Computed values

According to CCSD(T)//ωB97X-D3(BJ), gaseous PbOF2 (name: difluorooxolead) (remark: not checked against measurements; not a one-electron transition, so may not be a spectrum's first strong band) has an anion vertical detachment energy of 4.76 eV.

At the PBE0-D3(BJ)//ωB97X-D3(BJ) level, the gas-phase EI fragmentation pathway CF$_2$ClCF$_2$Cl + e⁻ → CF$_2$ClCFCl + F⁺ + 2e⁻ (parent molecule: 1,2-dichlorotetrafluoroethane) shows a thermochemical threshold energy at 0 K of 22.17 eV.